With DFT-r2SCAN, we obtain for a Pd interstitial defect in trigonal LiNbO₃ (remark: the guest may have taken a host atom's site; this charge state isn't settled) a Bader charge on Pd for defect charge state q = +5 of 1.60 e.
Calculations on a Pd substitutional on Ga in ordered Ga₀.₂₅Al₀.₇₅P (P-43m) (ordered phase of the alloy) with DFT-r2SCAN yield a Bader charge on Pd for defect charge state q = +2 of 0.03 e and a Bader charge on Pd for defect charge state q = -2 of -0.11 e.
With r²SCAN+rVV10, we obtain for a Pd interstitial defect in 1T-HfS₂ (remark: this charge state isn't settled) a Bader charge on Pd for defect charge state q = +2 of 0.57 e.
Calculations on Pd on Ba's site in tetragonal BaTiO3 (P4mm) with DFT-r2SCAN (remark: the perfect host is probably unstable at 0 K) yield a Bader charge on Pd for defect charge state q = +2 of 1.39 e, a Bader charge on Pd for defect charge state q = +1 of 1.13 e, a Bader charge on Pd for defect charge state q = 0 of 0.83 e, a Bader charge on Pd for defect charge state q = -1 of 0.65 e and a Bader charge on Pd for defect charge state q = -2 of 0.28 e.
Calculations on a Pd substitutional on In in ordered In₀.₂₅Al₀.₇₅As (P-43m) (ordered phase of the alloy) with DFT-r2SCAN yield a Bader charge on Pd for defect charge state q = +2 of -0.04 e, a Bader charge on Pd for defect charge state q = -2 of -0.17 e and a Bader charge on Pd for defect charge state q = -3 of -0.31 e.